Computed values

compound; symmetry; theory; remark; electrical resistivity at 300 K [μΩ cm]
PdCaTe; P6̄m2; r²SCAN; doubtful; 121.4
Pd₅ZrAs; P4/mmm; PBEsol; -; 28.4